Calculated properties

GaAlCu4Y [I-4m2, #119] by MS2 (remark: doubtful: it includes the strain energy of another functional's geometry) → formation energy referenced to the I4/mmm phases of YCu4Al2 and YCu4Ga2 -3.614 meV/atom